Computed values

| compound | symmetry | case | functional | remark | VBM depth below vacuum [eV] | expt. |
|---|---|---|---|---|---|---|
| monoclinic O2 Pb1 Sn1 | No. 11 | isolated sheet, 2 monolayers | HSE06@PBE | - | 4.83 | - |
| SnSi3 | P2/m | (100) surface, 22.8 Å film, hydrogen-capped | SCAN | - | 4.44 | - |
| Ga2PAs | - | (100) film, about 8 Å thick ({11-20} on the underlying hexagonal axes), with Sb for the outermost As | TPSS | - | 5.17 | - |
| B-ditantalum pentoxide | No. 15 | (001) surface, slab thickness = 13.4 Å | HSEsol | - | 9.55 | - |
| Cd1 Cl6 Ti1 | - | isolated sheet | PBEsol | - | 7.78 | - |
| monoclinic Bi1 S3 Sb1 | No. 11 | isolated sheet, 3 monolayers | PBE+D3(BJ) | - | 5.80 | - |
| tetragonal ordered Ge₀.₅Si₀.₅O₂ | No. 113 | (100) surface, slab thickness = 4.4 Å | PBE | - | 7.88 | - |
| ilmenite-type magnesium metagermanate | - | (10-11) surface, slab thickness = 8.2 Å | RPBE | - | 5.86 | - |
| rhombohedral ordered GaSe₀.₅S₀.₅ | No. 160 | isolated sheet, 3 monolayers | HSE06@PBE | doubtful | 6.33 | - |
| SrZnPF | - | (100) film, about 8 Å thick, with Mg for the outermost Zn | PBE | - | 3.53 | - |
| Mg2ZnO3 | P21/m | (100) surface, 5.1 Å film | PBEsol+D3(BJ) | - | 6.60 | - |
| indium monochloride | - | isolated sheet | PBEsol | - | 5.22 | - |
| monoclinic ordered In₀.₇₅Ga₀.₂₅Se | No. 6 | isolated sheet, thickness 1 layer | PBE+D3(BJ) | doubtful | 6.00 | - |
| CdI2-type hafnium(IV) sulfide | - | isolated sheet, 2 monolayers | r2SCAN | - | 6.69 | - |
| anatase titanium(IV) oxide | No. 141 | (110) surface, slab thickness = 5.4 Å | PBE | - | 7.26 | TiO2 (anatase, I41/amd): ionisation energy = 7.3 eV (valence band maximum relative to vacuum) |
| hexagonal C1 F1 K1 O3 Sr1 | No. 187 | (11-20) surface, slab thickness = 7.8 Å | PBE | - | 5.33 | - |
| diarsenic tritelluride | - | neutral tellurium-site vacancy (V_Te) (site 2 of 2) in a sheet, calculated in a cell of 30 atoms | LDA | - | 5.00 | - |
| In3P2As | P3m1 | (11-20) surface, 6.4 Å film | PBE | - | 5.12 | - |
| orthorhombic N6 Sc5 Y1 | No. 65 | (010) surface, slab thickness = 6.8 Å | r2SCAN | - | 3.87 | - |
| orthorhombic MgSiN2 | Pna21 | (100) surface, 13.3 Å film | PBE | - | 4.78 | - |
| rock-salt lead monotelluride | No. 225 | (001) surface, slab thickness = 9.7 Å | HSE06@PBE | - | 4.66 | PbTe (Fm-3m): ionisation energy = 5 eV (photoemission threshold) |
| S5 Se1 Sn2 Zr1 | - | isolated sheet | r2SCAN | doubtful | 6.73 | - |
| NaBiSe2 | R3m | (11-20) surface, 7.4 Å film | HSE06@PBE | - | 5.59 | - |
| corundum-type gallium sesquioxide | - | (0001) surface, slab thickness = 6.7 Å | PBEsol | - | 7.20 | - |
| tetragonal zinc gallium sulfide | No. 121 | (101) surface, slab thickness = 4.7 Å | r2SCAN | - | 6.60 | - |
| GeSiN2O | P21 | (001) surface, 14.4 Å film | HSE06 | - | 7.42 | - |
| rhombohedral Bi2 Ge1 Se1 Te3 | No. 160 | isolated sheet, thickness 1 layer | LAK | doubtful | 4.60 | - |
| trigonal Ge2 Sc2 Se5 | No. 164 | isolated sheet, 2 monolayers | rev-vdW-DF2 | - | 5.95 | - |
| trigonal C1 Ge1 Pb1 Si1 | No. 156 | (11-20) surface, slab thickness = 3.8 Å | LDA | - | 4.88 | - |
| rutile-type silicon(IV) oxide | - | (001) surface, slab thickness = 6.7 Å | revPBE | - | 6.78 | SiO2 (amorphous): ionisation energy = 9.4 eV |
| rhombohedral Br2 Ge1 La2 | No. 166 | isolated sheet, 3 monolayers | BLYP+D3 | - | 4.41 | - |
| trigonal Mo1 S1 Se1 | No. 164 | isolated sheet, 2 monolayers | HSE06@PBE | - | 4.77 | - |